DFT results

ScSbSe3 (space group P2_1/m), n-type conduction / r²SCAN + SOC (remark: The undoped crystal's own electrons and holes change the coefficient by 10 μV/K or more up to 10¹⁹ per cm³ at 900 K, and the second set's often at heavier doping and lower temperature too. Those values hang on the gap, and on giving electrons and holes the same relaxation time. r2SCAN usually makes a gap too narrow. HSE06 gives these bands a gap of 1.08 eV) / Seebeck coefficient at 900 K (doping 1e+18 per cm³): -164 μV/K / Seebeck coefficient at 900 K (doping 1e+19 per cm³): -431 μV/K / Seebeck coefficient at 900 K (doping 1e+20 per cm³): -253 μV/K / Seebeck coefficient at 900 K (doping 1e+21 per cm³): -96 μV/K